DFT results

Compound & Space group & System & Theory & Remark & Result \\
\hline
In2B2P3As & P-4m2 & - & HSE12s & - & isotropic shear modulus μ (Hill approximation) 51.44 GPa; modulus of elasticity (Hill average) 132.1 GPa; elastic stiffness constant C$_{11}$ 180.8 GPa; elastic stiffness constant C$_{12}$ 43.10 GPa; elastic stiffness constant C$_{13}$ 66.93 GPa; elastic stiffness constant C$_{33}$ 207.0 GPa \\
rhombohedral BSe & R$\bar{3}$m & - & evGW0@r2SCAN & doubtful: the cell may not be fully relaxed & theoretical lowest direct band-gap energy E$_{dir}$ 4.393 eV \\
trigonal InLuY$_{2}$Mg$_{2}$ & P$\bar{3}$m1 & -1.5% isotropic strain within the (0001) plane & OFR2 & - & average DOS within approximately ±0.2 eV of the Fermi level 0.774 states/eV per atom; strain energy per atom 5.338 meV/atom; mean in-plane stress σ$_{∥}$ (positive = tensile) -2.349 GPa \\
monoclinic ZrSnNa$_{2}$Te$_{4}$ & P2/m & - & PBEsol & - & isotropic shear modulus μ (Hill approximation) 18.91 GPa; modulus of elasticity (Hill average) 47.31 GPa; Voigt-Reuss-Hill Poisson ratio ν$_{VRH}$ 0.251; aggregate compressional wave velocity V$_{P}$ 3.257 km/s; S-wave velocity of the polycrystalline material 1.878 km/s; Θ$_{D}$ (elastic) 200.6 K \\